According to r2SCAN+D3(BJ), SiS2 [No. 14] has a calculated largest eigenvalue gap in the neighborhood of the Fermi level of 3.407 eV and a calculated E_LUMO − E_HOMO of 3.407 eV. According to DFT (r2SCAN), Cd4SeTeS2 [Amm2] has a D_calc of 5.229 g/cc, an avg. NN distance rNN of 2.607 Å, a cell parameter a of 4.334 Å, a unit cell dimension b of 8.662 Å, a lattice parameter c of 12.19 Å and a mean interatomic distance between tellurium and its 4 nearest neighbouring atoms of 2.777 Å. According to hybrid DFT (HSE06), the (10-10) surface plane of BaCoO2 [No. 152] (thickness t = 11.5 Å) has an ionisation energy of 4.09 eV. At the DFT (r2SCAN) level, VAl12 [Im-3] shows an electronic DOS in a window of about ±0.4 eV centered on the Fermi energy of 0.492 states/eV per atom. According to hybrid DFT (HSE06), a neutral Lu vacancy in LuScCu2O2Se2 [P4mm] (32-atom cell) (remark: doubtful: the run may have ended in a false, metastable or unconverged electronic or spin state) has a calculated largest eigenvalue gap in the neighborhood of the Fermi level of 2.197 eV and a calculated E_LUMO − E_HOMO of 0.000 eV. According to hybrid DFT (HSE06), the (010) surface plane of BeHg4Te5 [No. 8] (thickness t = 8.9 Å) has a CBM depth below vacuum of 3.90 eV. At the r2SCAN+rVV10 level, a neutral vacancy on the oxygen sublattice (V_O) in 2H-AgNiO2 [No. 194] (32-atom supercell) (remark: doubtful: the cells may differ in a second way, such as a distortion that only some of them made, so their differences needn't come from the stated change) shows an electronic DOS in a window of about ±0.4 eV centered on the Fermi energy of 0.263 states/eV per atom, a spin polarization near the Fermi level of 80.42 % and a largest atomic spin magnetic moment of 1.524 μ_B. According to rev-vdW-DF2, the (100) surface plane of CaPt2GaSi [No. 129] (thickness t = 4.1 Å) has a work function φ of 3.89 eV. At the DFT (PBEsol) level, the (100) surface plane of SrRu2GeAs [No. 107] (thickness t = 6.3 Å) shows a calculated band-gap energy of 0.00 eV. According to DFT-LDA, a vanadium dopant on a zirconium site (site 1 of 2) in Zr2InAl [No. 119] (1 out of 18) has an electronic DOS in a window of about ±0.4 eV centered on the Fermi energy of 0.654 states/eV per atom. According to DFT (PBEsol), MgHgZn2Se4 [No. 82] has a ΔEf of -0.68 eV atom⁻¹. At the TASK level, a chlorine dopant on a selenium site (Cl_Se) (site 1 of 2) in MgAg2SiSSe3 [No. 8] (1 out of 12) shows a total spin magnetic moment of the cell of 0.992 μ_B and a largest atomic spin magnetic moment of 0.312 μ_B. According to DFT (PBEsol), the (001) surface plane of InCrO3 [No. 62] (thickness t = 7.7 Å) (remark: not the ground state; doubtful: the k-mesh, or the interpolation on it, may be too coarse) has a magnetization M of 0.59 μ_B/atom. At the hybrid DFT (HSE06) level, the (11-20) surface plane of Hf4InC2Sb [No. 187] (thickness t = 5.0 Å) shows a work function φ of 3.78 eV. According to DFT (PBEsol), Pb5S4Se [No. 87] (remark: without LO-TO splitting) has a highest phonon wavenumber at q = 0 (without LO–TO splitting) of 204 cm⁻¹. According to DD-r2SCANH, In2AlGaSSe3 [Pm] has a calculated band-gap energy of 1.97 eV. At the HSEsol level, a slab model of the (010) surface of LaCo2Zn5 (~7 Å thick, indexed on the ordered crystal's axes) (remark: doubtful) shows a work function φ of 3.99 eV. At the DFT (r2SCAN) level, the (100) surface plane of BaCaTe4 [No. 125] (thickness t = 10.3 Å) shows an ionisation energy of 4.86 eV. According to HSE06+D3(BJ), Bi2In2Te3S3 [Pm] has an average volume per atom of 27.2 Å3/atom. According to GAM, P substituting for S (next to 1 Nb and 2 Ta) in TaNb2WS8 [Pmm2] (1 in 16) (remark: doubtful: it includes the strain energy of another functional's geometry) has a substitution energy E_sub of 1.83 eV. According to HISS, a neutral vacancy on the tellurium sublattice (V_Te) (next to 1 La and 5 Y) in LaY3Te4 [No. 65] (48-atom supercell) has an electronic DOS in a window of about ±0.4 eV centered on the Fermi energy of 0.494 states/eV per atom. At the vdW-DF2 level, MgSc3Ru2 [No. 123] (remark: doubtful) shows an electronic DOS in a window of about ±0.2 eV centered on the Fermi energy of 0.637 states/eV per atom. At the hybrid DFT (HSE06) level, the (010) surface plane of SrZnO2 [No. 62] (thickness t = 8.3 Å) shows a surface formation energy of 1.41 J m⁻². At the hybrid DFT (HSE06) level, Al2SiTe [No. 122] shows a calculated smallest direct gap of 1.591 eV and a hole effective mass (harmonic mean over directions) of 0.261 m_e.